Simulation summary

We ran PBEsol+D3(BJ) on BiLaCs2Te4 (#10) and found that its E_form is -1.0 eV atom⁻¹.
We ran GGA-PBEsol on Ca2BaSb2 (#164) and found that its E_form is -1.1 eV atom⁻¹.
When In4PAsSb2 (Amm2) is calculated with HSE, the E_form is -0.2 eV atom⁻¹.
When HfZrSi4C6 (Cm) is calculated with RPA@r2SCAN, the E_form is -0.1 eV atom⁻¹.